Simulation summary

With GGA-PBEsol, we obtain for neutral interstitial Li (Liᵢ) in indium antimonide (Sb-rich limit, 32-atom supercell) (remark: doubtful) a formation energy of -0.59 eV.

With GGA-PBE, we obtain for a neutral missing N atom (v_N) (site 2 of 5) in monoclinic Sc₂In₂GaN₅ (Cm, monoclinic) (30-site supercell, all Δμ = 0 relative to the elemental phases) (remark: doubtful: it includes the strain energy of another functional's geometry) a formation energy of 2.24 eV.

With PET-MAD-S 1.6 (machine-learned potential), we obtain for the (110) surface of RuAl2 (I4/mmm) (13.4 Å film) a surface energy of 1.86 J/m2.

Calculations on a (001)-oriented rock-salt aluminum arsenide surface (Fm3̄m, cubic) (film 13.1 angstroms in thickness) with GGA-PBEsol yield a work function of 4.73 eV.